Computed values

- sodium wolframate [Fd-3m], gap: G0W0: G0W0@r2SCAN theoretical minimum direct G0W0 band gap without excitonic effects 7.91 eV
- CsKI2 [P4/mmm], gap: G0W0: G0W0@r2SCAN theoretical minimum direct G0W0 band gap without excitonic effects 6.29 eV